r²SCAN+rVV10 gives BSe (P-3m1) a lowest optical-branch frequency at the BZ center (negative for an imaginary mode) of 131.2 cm^-1, a mean κ<sub>lat</sub> (T = 300 K) of 74.57 W/(m K), a κ<sub>L</sub> (⊥ c, 300 K) of 110.4 W/(m K) and a κ<sub>l</sub>,avg (300 K, no isotope scattering) of 148.3 W/(m K).

HISS predicts that TiNb<sub>2</sub>Si<sub>2</sub>C<sub>5</sub> (R3m) has a calculated band gap of 0.00 eV.

r2SCAN predicts that RuRh<sub>2</sub>Pt (I-4m2) (+1.5% strain applied along the [001] axis) (remark: without LO-TO splitting) has a top zone-centre optical mode of 208 cm^-1.

LDA predicts that LaRuIrB2 (I-4m2) has a density of states within about 0.2 eV of the Fermi energy of 0.266 states/eV per atom.